Simulation summary

- BaSrO2 (R-3m): r²SCAN density 5.57 g/cm³, energy above competing phases 23 meV/atom, cohesive energy 5.21 eV/atom
- lithium hafnium oxide (Li2HfO3) (C2/c): r²SCAN density 6.69 g/cm³, energy above competing phases -23 meV/atom, cohesive energy 6.01 eV/atom; vs experiment: Li2HfO3 (Cc): density 6.54 g/cm³ (directly measured, not X-ray density)
- CNb2O7 (P-1): r²SCAN density 4.01 g/cm³, energy above competing phases 24 meV/atom, cohesive energy 6.42 eV/atom
- GeS (Pnma): r²SCAN+D4 density 4.07 g/cm³, energy above competing phases 35 meV/atom; vs experiment: GeS (amorphous): density 3.31 g/cm³ (freshly precipitated powder)
- strontium ruthenium oxide (Sr2RuO5) (Pnma): r²SCAN density 5.57 g/cm³, energy above competing phases 14 meV/atom, cohesive energy 5.17 eV/atom
- hafnium tin sulfide (HfSnS3) (P2_1/m): r²SCAN+rVV10 density 5.32 g/cm³, energy above competing phases 41 meV/atom, cohesive energy 5.14 eV/atom; vs experiment: HfSnS3 (orthorhombic, Pnma): density 5.578 g/cm³ (calculated from X-ray cell)
- titanium nickel platinum nitride (Ti13Ni6Pt12N6) (Pm-3m): r²SCAN density 11.68 g/cm³, cohesive energy 6.07 eV/atom, states at Fermi level 0.452 per eV per atom
- copper mercury aluminum telluride (Cu3Hg2Al3Te8) (P-4): r²SCAN density 6.01 g/cm³, energy above competing phases 9 meV/atom, cohesive energy 2.96 eV/atom